DFT results

Compound  System  Method  Remark  Vertical trap level ET − EV(a-Al2O3) for charge +2 → +1 [eV]  E(q = +1, geometry of q = +2) − E(q = +1, relaxed geometry) [eV]  Mass-weighted atomic displacement on charge capture or emission, ΔQ (+2/+1) [amu^½ Å]
extra O atom at an interstitial site near the amorphous Al2O3/amorphous SiO2 interface  site in a-Al2O3 at 0.9 Å from interface no. 2, coordinated by 4 Al in the +2 state and by 4 Al in the -2 state  DFT-HSE06  one site in one model; a metastable level; the glass itself may hold the carrier; the defect moves or rebonds away from this site; not converged with the cell's size; an unsure charge correction; this method missed its lab check; includes rebonding  5.28  4.76  11.7